SrHf(BO3)2 [R-3]
functional: HSE06, on the structure from r2SCAN
ion-clamped dielectric constant from the HSE06 hybrid functional: 3.01

CdTiO3 [Pnma]
functional: HSE06, on the structure from r2SCANh
ion-clamped dielectric constant from the HSE06 hybrid functional: 5.69